Computed values

r2SCAN shifted to the HSE06 gap gives Ra$_{2}$La$_{2}$Cu$_{2}$Ti$_{2}$O$_{11}$ (space group #123) a refractive index at 589 nm (across c) of 2.52 and a refractive index at 589 nm (along c) of 2.17.
r2SCAN shifted to the HSE06 gap + spin-orbit coupling gives C$_{3}$H$_{6}$BiN$_{9}$O (space group #14) a refractive index at 589 nm (along b) of 1.82, a refractive index at 589 nm (at 27° from c) of 2.11 and a refractive index at 589 nm (at 27° from a) of 2.51.
r2SCAN+rVV10 shifted to the HSE06 gap predicts that Li$_{2}$S·5H$_{2}$O (space group #63) has a refractive index at 589 nm (along a) of 1.71, a refractive index at 589 nm (along b) of 1.67 and a refractive index at 589 nm (along c) of 1.73.
r2SCAN shifted to the HSE06 gap gives Pb3(B3O7)(NO3) (space group Pnma) a refractive index at 589 nm (along a) of 1.83, a refractive index at 589 nm (along b) of 1.97 and a refractive index at 589 nm (along c) of 1.97.
r2SCAN+rVV10 shifted to the HSE06 gap predicts that BiCuP2Se6 (space group P-31c) has a refractive index at 589 nm (across c) of 4.32 and a refractive index at 589 nm (along c) of 3.38.
r2SCAN shifted to the HSE06 gap predicts that Ba3YB9O18 (space group P63/m) has a refractive index at 589 nm (across c) of 1.71 and a refractive index at 589 nm (along c) of 1.62.
r2SCAN+rVV10 shifted to the HSE06 gap predicts that LaZnCl5 (space group C2/c) has a refractive index at 589 nm (along b) of 1.72, a refractive index at 589 nm (at 8° from a) of 1.72 and a refractive index at 589 nm (nearly perpendicular to the ab plane) of 1.74.
r2SCAN+rVV10 shifted to the HSE06 gap predicts that orthorhombic NaOH has a refractive index at 589 nm (along a) of 1.47, a refractive index at 589 nm (along b) of 1.53 and a refractive index at 589 nm (along c) of 1.49. Experiment gives it a refractive index of 1.457 (orthorhombic, at 589 nm, least principal value).